| compound | symmetry | case | theory | remark | surface energy [J/m2] |
|---|---|---|---|---|---|
| F2RuY2 | No. 139 | (1 0 1) slab, thickness t = 13.5 Å | r²SCAN | - | 1.26 |
| CsH | P63/mmc | (10-10) surface, 11.2 Å film | SCAN+rVV10 | doubtful: it includes the strain energy of another functional's geometry | 0.24 |
| Ca2Fe2Ge2N | C2/m | (010) surface, 7.9 Å film | r²SCAN | - | 1.61 |
| HfNb2O8Ti | No. 35 | (0 1 0) slab, thickness t = 10.1 Å | PBEsol | doubtful: the cells may differ in a second way, such as a distortion that only some of them made, so their differences needn't come from the stated change | 0.84 |
| MoPdPt | No. 44 | (0 1 0) slab, thickness t = 9.8 Å | HSE06 | doubtful: it includes the strain energy of another functional's geometry | 2.79 |
| Ag3Cu4 | No. 166 | (11-20) slab, thickness t = 4.1 Å | r2SCAN+SOC | doubtful: it includes the strain energy of another functional's geometry | 1.29 |
| IrCu3 | P63/mmc | (10-10) surface, 9.0 Å film | r2SCAN+D3(BJ) | - | 2.01 |
| perovskite O3VY | No. 62 | (1 0 0) slab, thickness t = 11.2 Å | PET-OMat-S (machine-learned potential) | - | 1.31 |
| HfP2Y | No. 166 | (11-20) slab, thickness t = 5.7 Å | r2SCAN+SOC | - | 1.67 |
| Na2CN2 | C2/m | (100) surface, 7.1 Å film | r2SCAN+D3(BJ) | - | 0.85 |
| ordered CdS0.25Se0.75 | No. 12 | (0 1 0) slab, thickness t = 5.9 Å | r²SCAN | - | 0.76 |
| Ce2N2Se | No. 164 | (10-11) slab, thickness t = 6.1 Å | HSE06 | - | 1.23 |
| CrRu5Si4 | No. 123 | (1 0 1) slab, thickness t = 8.5 Å | MS0 | not the ground state; doubtful: it includes the strain energy of another functional's geometry | 3.11 |
| C4Sc2Ta3 | No. 12 | (0 0 1) slab, thickness t = 6.9 Å | PBEsol | - | 1.83 |
| B1 potassium bromide | - | (0 0 1) slab, thickness t = 19.7 Å | r²SCAN | - | 0.13 |
| Al2Os | No. 139 | (0 0 1) slab, thickness t = 4.1 Å | PBEsol | - | 2.11 |
| AuCaSnY | No. 216 | (1 1 0) slab, thickness t = 5.2 Å | PBEsol | - | 0.72 |
| In2NZr4 | No. 141 | (0 0 1) slab, thickness t = 13.8 Å | PBEsol | - | 1.25 |
| LaPd2GeSb | P4/nmm | (110) surface, 4.5 Å film | HSE12 | doubtful: it includes the strain energy of another functional's geometry | 1.05 |
| Al2Ru | No. 139 | (0 0 1) slab, thickness t = 16.8 Å | WC | doubtful: it includes the strain energy of another functional's geometry | 1.74 |
| MgAlB4 | P6/mmm | (11-20) surface, 6.1 Å film | PET-OMat-S (machine-learned potential) | - | 2.35 |
| PdAu4Ag4 | I4/mmm | (001) surface, 4.0 Å film | EAM (force field) | - | 1.10 |
| MnCoZn2 | I4/mmm | (100) surface, 7.3 Å film | SOGGA | doubtful: it includes the strain energy of another functional's geometry | 1.96 |
| MoGe2 | P6222 | (11-20) surface, 8.8 Å film | r²SCAN | - | 1.41 |
| ordered NiGa0.8Al0.2 | No. 123 | (1 1 0) slab, thickness t = 4.1 Å | PBEsol | - | 1.45 |
| CHfN2Nb2 | No. 107 | (1 1 0) slab, thickness t = 4.4 Å | PBEsol | - | 1.64 |
| Cs2PdTe2 | Immm | (010) surface, 8.2 Å film | r²SCAN | - | 0.32 |
| Ru4Ti3W | No. 166 | (11-20) slab, thickness t = 6.5 Å | r²SCAN | - | 2.50 |
| NiAl2 | I4/mmm | (100) surface, 8.0 Å film | HSE03 | doubtful: it includes the strain energy of another functional's geometry | 1.63 |
| CaAuSb | P63mc | (10-10) surface, 8.1 Å film | SG4 | doubtful: it includes the strain energy of another functional's geometry | 0.87 |
| MgRh3In2 | Cmmm | (010) surface, 20.1 Å film | PET-OMAD-S (machine-learned potential) | - | 1.53 |
| GePtZr | No. 62 | (0 1 0) slab, thickness t = 5.9 Å | PBEsol | - | 2.24 |